Computed values

When a neutral Ta vacancy in Hf2Ta2C3N (space group Pmmm) (32-atom cell, from the pure elements) is calculated with HSE06 hybrid DFT (remark: doubtful: it includes the strain energy of another functional's geometry), the formation energy is 4.21 eV. We ran GGA-PBEsol on a neutral Co vacancy (next to 6 Al and 2 Ga) in Co6GaAl5 (space group Cmmm) (36-atom cell, from the pure elements) and found that its formation energy is 1.08 eV. When neutral O_{i} in Zr3Ta5C8 (space group Cm) (48-atom supercell, referenced to the pure elements) is calculated with rMS-RPBEl (remark: doubtful: it includes the strain energy of another functional's geometry), the formation energy is 1.68 eV. We ran HSE06 hybrid DFT on neutral Ga_{i} in In3Ga2Sb5 (space group Cm) (30-atom supercell, referenced to the pure elements) (remark: doubtful: it includes the strain energy of another functional's geometry) and found that its formation energy is 1.78 eV. We ran r2SCAN+D3(BJ) on neutral V_{S} (site 2 of 3) in Sn5S6Se4 (space group P-3m1) (45-atom supercell, referenced to the pure elements) and found that its formation energy is 1.84 eV. We ran GGA-PBEsol on a neutral S-on-Pt antisite in PtSTe (space group P21/m) (24-atom cell, from the pure elements) and found that its formation energy is 1.64 eV. When neutral V_{O} (next to 1 Sn and 3 Zn) in CdZn3Sn2O8 (space group R-3m) (28-atom supercell, referenced to the pure elements) is calculated with SevenNet-l3i5 (machine-learned potential), the formation energy is 2.70 eV. When neutral V_{Cr} in WCrB (space group Immm) (30-atom supercell, referenced to the pure elements) is calculated with r2SCAN meta-GGA, the formation energy is 2.43 eV. When neutral Li_{Si} in Li2BaSiTe4 (space group I-42m) (32-atom supercell, referenced to the pure elements) is calculated with r2SCAN meta-GGA, the formation energy is 1.77 eV. We ran HSE06 hybrid DFT on a neutral Li interstitial in In4As3Sb (space group Pmm2) (32-atom cell, from the pure elements) (remark: doubtful: it includes the strain energy of another functional's geometry) and found that its formation energy is -0.07 eV. We ran GGA-PBEsol on a neutral S vacancy (site 1 of 2) in HgZn4S2Te3 (space group R3m) (40-atom cell, from the pure elements) and found that its formation energy is 3.49 eV. When neutral Cd_{Zn} in Cd3ZnSe2Te2 (space group Pmm2) (32-atom supercell, referenced to the pure elements) is calculated with MACE-MPA-0 (machine-learned potential), the formation energy is 0.02 eV. When neutral Sc_{Se} (next to 4 Sc and 2 Y) in YScSe2 (space group P4/mmm) (32-atom supercell, referenced to the pure elements) is calculated with MACE-MPA-0 (machine-learned potential), the formation energy is 4.86 eV. We ran HSE06 hybrid DFT on neutral Si_{Sb} in VSiSb (space group P4/nmm) (24-atom supercell, referenced to the pure elements) (remark: doubtful: it includes the strain energy of another functional's geometry) and found that its formation energy is 0.40 eV. When a neutral S-on-Te antisite (site 5 of 5) in Cd2Hg4STe5 (space group P3m1) (36-atom cell, from the pure elements) is calculated with r2SCAN+rVV10 (remark: doubtful: it includes the strain energy of another functional's geometry), the formation energy is 0.07 eV. We ran WC on neutral V_{S} (4-fold site) in picotpaulite (Fe2TlS3) (24-atom supercell, referenced to the pure elements) (remark: doubtful: it includes the strain energy of another functional's geometry) and found that its formation energy is 5.07 eV. We ran HSE06 hybrid DFT on neutral C_{i} in RhZn15 (space group P312) (48-atom simulation cell, Rh-rich chemical potentials) (remark: doubtful: it includes the strain energy of another functional's geometry) and found that its formation energy is 3.60 eV. When neutral V_{In} (site 6 of 6) in In3N2As (space group Cm) (36-atom supercell, referenced to the pure elements) is calculated with GGA-PBEsol, the formation energy is 1.48 eV. We ran GGA-PBEsol on a neutral Au vacancy (next to 4 Ag and 8 Au) in Au2Ag (space group I41/amd) (24-atom cell, Ag-rich) and found that its formation energy is 0.68 eV. We ran r2SCAN meta-GGA on neutral H_{i} in SrMgAg5 (space group I-4m2) (28-atom supercell, referenced to the pure elements) and found that its formation energy is 0.21 eV. When neutral V_{S} (next to 3 Hf) in a sheet of Hf2TiS4Se2 (27-atom supercell, referenced to the pure elements) is calculated with optPBE-vdW (remark: doubtful: it includes the strain energy of another functional's geometry), the formation energy is 3.13 eV. We ran LAK on neutral C_{i} in HfVAl2 (space group P4/mmm) (32-atom supercell, referenced to the pure elements) (remark: doubtful: it includes the strain energy of another functional's geometry) and found that its formation energy is 0.34 eV. When neutral Sb_{In} in InGa2P2Sb (space group Cm) (36-atom supercell, referenced to the pure elements) is calculated with GGA-PBEsol, the formation energy is 1.74 eV. When a neutral As vacancy (site 1 of 3) in InGaAsSb (space group Pmm2) (24-atom cell, from the pure elements) is calculated with r2SCAN+D4, the formation energy is 2.56 eV.